Calculations on LuSb5TeO12 (P1) with SOGGA11 (remark: doubtful) yield a hole effective mass (harmonic mean over directions) of 4.039 m_0. Calculations on NbW$_2$ (P2$_1$/m) with PET-OMAD-S (machine-learned potential) yield a G$_{VRH}$ of 90.41 GPa, a Young's modulus E in the Hill approximation of 241.2 GPa, a ν$_H$ of 0.334, a polycrystalline longitudinal sound velocity of 4.813 km s⁻¹, a polycrystalline shear wave velocity of 2.402 km s⁻¹ and an elastic Debye temperature θ$_D$ of 316.6 K. With r2SCAN+rVV10, we obtain for CaMgTe$_2$Mo$_2$O$_{12}$ (P$\bar{4}$) a crystal density of 4.813 g/cm3, a ⟨d$_{NN}$⟩ of 1.856 angstrom, a length of lattice vector a of 5.228 angstrom, a cell parameter along the c axis of 8.882 angstrom, an average distance from Mg to its 6 nearest neighbors of 2.262 angstrom and an average distance from Ca to its 6 nearest neighbors of 2.386 angstrom. With r2SCAN+D4, we obtain for the neutral point defect V$_{\mathrm{Ga}}$ in In$_2$Ga$_2$AlAs$_5$ (I$\bar{4}$m2) (30-atom supercell, elemental reference states) a defect formation energy of 3.94 eV. Calculations on the point defect P$_{\mathrm{N}}$ in V$_4$In$_2$CN (P$\bar{3}$m1) (sublattice concentration 1/4) with HSE06 yield a density of electronic states g(E) within roughly 0.4 eV on either side of the Fermi level of 0.500 states/eV per atom. Calculations on YbGd$_2$In$_3$ (P$\bar{3}$m1) with r²SCAN (remark: doubtful: the cell and its end members may not have kept one structure) yield a mixing enthalpy with respect to Pm$\bar{3}$m YbIn and Pm$\bar{3}$m GdIn of 4.289 meV per atom. With HSE06, we obtain for a V$_8$Au(100) slab (I4/mmm) (d$_{slab}$ = 13.3 Å) a theoretical band gap of 0.00 eV. Calculations on a sheet of Hf3S4Se2 (P31m) (4 layers) with HSE06+D3 (remark: doubtful) yield an E$_{vac}$ − E$_{CBM}$ of 4.87 eV. Calculations on an YInBi$_2$(110) slab (P4/mmm) (d$_{slab}$ = 8.8 Å) with PBEsol (remark: doubtful) yield a density of electronic states g(E) within roughly 0.2 eV on either side of the Fermi level of 0.485 states/eV per atom. Calculations on a Hf$_2$Ni$_4$ZnAl(11$\bar{2}$0) slab (P$\bar{3}$m1) (d$_{slab}$ = 10.1 Å) with HSE06 (remark: doubtful: it includes the strain energy of another functional's geometry) yield an E$_{surf}$ of 2.06 J/m^2. With LDA, we obtain for a two-dimensional structure of FeNiTe (P$\bar{3}$m1) (2 ML) a magnetic moment of 0.77 μB per atom. Calculations on the point defect Fe$_{\mathrm{Co}}$ in tetragonal Mg$_2$CoH$_5$ (sublattice concentration 1/8) with PBEsol+SOC yield a net spin magnetization integrated over the cell of 0.998 μB, a largest on-site spin moment of 0.406 μB and a largest absolute orbital contribution to an atom's magnetic moment of 0.002 μB. With optB88-vdW, we obtain for Cs$_2$AgAuBr$_2$Cl$_4$ (Fmmm) a mixing enthalpy with respect to I4/mmm Cs$_2$AgAuCl$_6$ and I4/mmm Cs$_2$AgAuBr$_6$ of 4.642 meV per atom. Calculations on Al substituting for Hg (site 2 of 2) in HgZn3SeTe3 (R3m) (25% Al) with HSE06 yield a theoretical HOMO-LUMO energy gap ΔE$_{HL}$ of 0.000 eV. With r2SCAN+rVV10, we obtain for the point defect S$_{\mathrm{Te}}$ (site 3 of 4) in Nb$_2$MoSe$_2$Te$_4$ (P3m1) (sublattice concentration 1/16) a length of lattice vector a of 3.528 angstrom, a cell parameter along the c axis of 21.28 angstrom, a mean distance between the dopant and its 3 nearest neighbours of 2.422 angstrom and a volumetric strain based on volume per atom of -0.833 %. Calculations on the point defect Cr$_{\mathrm{Cd}}$ in rock-salt CdS (sublattice concentration 1/27) with r²SCAN (remark: doubtful) yield a substitution energy of -0.32 eV. Calculations on a K2NiF4-type Cs$_2$AgF$_4$(100) slab (I4/mmm) (d$_{slab}$ = 11.1 Å) with optPBE-vdW (remark: doubtful: it includes the strain energy of another functional's geometry) yield an E$_{surf}$ of 0.35 J/m^2. With PBEsol, we obtain for a SiGe$_2$N$_4$(010) slab (P2$_1$/m) (d$_{slab}$ = 7.6 Å) an E$_{vac}$ − E$_{CBM}$ of 5.00 eV. Calculations on the point defect P$_{\mathrm{N}}$ (site 2 of 4) in ordered Sc$_{0.625}$Al$_{0.375}$N (P2/m) (sublattice concentration 1/16) with r2SCAN+D3(BJ)-ATM yield a substitution energy of 4.76 eV. Calculations on GaAl2In3P3Sb3 (Pmm2) with PET-MAD-S 1.6 (machine-learned potential) yield a G$_{VRH}$ of 29.42 GPa, a Young's modulus E in the Hill approximation of 75.27 GPa, a maximum phonon frequency at Γ (simulation cell) of 397.4 cm-1, a mixing enthalpy with respect to Pmm2 GaAl$_5$P$_3$Sb$_3$ and Pmm2 GaIn$_5$P$_3$Sb$_3$ of 6.987 meV per atom, a ν$_H$ of 0.279 and a Vickers hardness H$_V$ from an empirical formula of 4.443 GPa. Calculations on ordered W$_{0.6}$Mo$_{0.4}$S$_2$ (Cm) with PET-OMAD-S+D3(BJ) (machine-learned potential) yield a G$_{VRH}$ of 55.11 GPa, a Young's modulus E in the Hill approximation of 135.4 GPa and a ν$_H$ of 0.229. With r²SCAN, we obtain for Y2TiMnGa2B (Cm) a magnetic moment of 0.42 μB per atom. Calculations on a neutral Rh vacancy (8-fold site) in Rh3CuAl2 (P4/mmm) (24-atom cell) with r²SCAN yield a density of electronic states g(E) within roughly 0.4 eV on either side of the Fermi level of 0.464 states/eV per atom. Calculations on the (11-20) surface of Zr4ZnInC2 (P-6m2) (6.6 Å film) with HSE06 yield an electron work function of 3.02 eV.